the reaction SiBrCl2* → SiBrCl* + Cl* on Si-terminated HfSi(210) (axes b < c < a) was studied in harmonic transition-state theory on r2SCAN+rVV10//rev-vdW-DF2 (remark: the same calculation in rev-vdW-DF2 missed its lab check on barriers), where its log10 of the forward rate constant in s⁻¹ at 200 °C equals 11.3, its log10 of the forward rate constant in s⁻¹ at 300 °C equals 11.5, its log10 of the forward rate constant in s⁻¹ at 400 °C equals 11.7 and its log10 of the reverse rate constant in s⁻¹ at 300 °C, per site at unit coverages equals 8.3.
Within optB88-vdW//rev-vdW-DF2, the reaction CH3CH2CH2CH2* → CH3CH2CH2CH* + H* on Si-terminated ZrSi2(021) (axes c < a < b) (remark: the same calculation in rev-vdW-DF2 missed its lab check) is found to have an E_TS − E_IS, with the adsorbed reactant as initial state of 1.08 eV.